First-principles data

| Crystal | Symmetry | Case | Functional | Remark | Isotropic ³³S hyperfine coupling a [MHz] | Axial ³³S hyperfine coupling b (A∥ = a + 2b) [MHz] |
|---|---|---|---|---|---|---|
| diamond cubic Si | Fd-3m | Pt on Si's site next to S on Si's site, charge -1, spin 1/2, about Cs symmetry, nucleus: S with 2 Si at 2.20 Å and 1 Pt at 2.40 Å, part of the defect, 2.4 Å from the atom with the most spin | r2SCAN on HSE06 geometries | this charge is never the stable one; the isotropic part lacks core polarization | -8.31 | -1.13 |
| 4H-carborundum | - | Ti replacing Si adjacent to S replacing C, 4H polytype, charge 0, spin 1, on the quasi-cubic site of C and the quasi-cubic site of Si, about C3v symmetry, nucleus: S with 3 Si at 2.16 to 2.17 Å and 1 Ti at 2.31 Å, part of the defect, 2.31 Å from the atom with the most spin | PBEsol on HSE06 geometries | the isotropic part lacks core polarization | -9.55 | -0.09 |
| α-quartz SiO2 | P3221 | Al on Si's site next to S on O's site, charge 0, spin 1/2, about C1 symmetry, nucleus: S with 1 Si at 2.12 Å and 1 Al at 2.33 Å, part of the defect and with the most spin | PBEsol on HSE06 geometries | the isotropic part lacks core polarization | 18.7 | 73.4 |
| aluminium nitride | - | S replacing N adjacent to Hf replacing Al, charge +1, spin 1/2, about Cs symmetry, nucleus: S with 3 Al at 2.21 Å and 1 Hf at 2.41 Å, part of the defect, 2.41 Å from the atom with the most spin | DD-PBE0 on HSE06 geometries | the isotropic part lacks core polarization | -12.4 | -0.84 |
| zinc monoxide | - | vacancy on the O sublattice adjacent to S replacing O, charge +1, spin 1/2, about Cs symmetry, nucleus: S with 4 Zn at 2.24 to 2.30 Å, part of the defect, 2.24 Å from the atom with the most spin | DD-PBE0 on HSE06 geometries | this charge is never the stable one; the isotropic part lacks core polarization | 19.0 | 5.00 |
| gallium monoarsenide | - | vacancy on the Ga sublattice adjacent to S replacing As, charge 0, spin 1, about Cs symmetry, nucleus: S with 3 Ga at 2.37 Å, part of the defect, 4.01 Å from the atom with the most spin | PBEsol on HSE06 geometries | the ground state is unsure; the isotropic part lacks core polarization | 0.01 | -0.37 |